First-principles data

RPBE ΔSCF on r2SCAN+rVV10 geometries predicts that a surface Ir atom (bonded to 9 Ir, and to O of the adsorbate; 1.2 Å below the adsorbate-free surface's top heavy atom; one of 2 alike) beside reacted CF3COOH (split into C2F3O2 (on Ir) and H (on O)) on Ir(111) with one fcc-bound O atom per four top-layer Ir atoms (2×2 periodicity) (surface coverage 0.98 nm⁻²) (remark: its lab check passed, but had no case like this; other products may be lower) has an Ir 4f7/2 core-electron binding energy (CEBE) from EF on a scale anchored to one measured line of 60.58 eV and a XPS chemical shift of Ir 4f7/2 from the substrate component of -0.22 eV.